Computed values

| Formula | Space group | System | Theory | Remark | Result |
|---|---|---|---|---|---|
| PdZr₂Si₂ | P4/mbm, #127 | neutral interstitial Si (Siᵢ), 40-atom cell | PBEsol | - | density of states within about 0.4 eV of the Fermi level 0.377 states/eV per atom |
| Ga₄Ni₃IrY₂ | P-4m2, #115 | neutral Ga vacancy (V_Ga) (site 3 of 3), 30-atom cell, from the pure elements | r2SCAN | doubtful: it includes the strain energy of another functional's geometry | formation energy 2.00 eV |
| Mo₆WNb₃ (1 0 0) surface | P2₁/m, #11 | 15.0 Å film | PBEsol | - | calculated band gap 0.00 eV |
| CuAg₄ | - | film with its surfaces parallel to the (0001) planes, about 11 Å thick ({111} on the underlying cubic axes), with Au for the outermost Ag | HISS | doubtful | work function 5.06 eV |
| ordered SnS₀.₇₅Se₀.₇₅Te₀.₅ | Pm, #6 | neutral Sn vacancy (V_Sn) (next to 2 S and 4 Se), 24-atom cell, from the pure elements | SOGGA11 | doubtful: it includes the strain energy of another functional's geometry | formation energy 4.52 eV |
| Ga2Al3P5 | R3m | - | HSEsol | - | calculated smallest direct gap 2.819 eV |
| Ba4Rh2AuZn | P-6m2 | neutral Zn vacancy, 32-atom cell, from the pure elements | MACE-MPA-0 (machine-learned potential) | - | formation energy 1.18 eV |
| ZrAuZn2 | Fm-3m | - | TM | doubtful: it includes the strain energy of another functional's geometry | formation energy -0.31 eV/atom |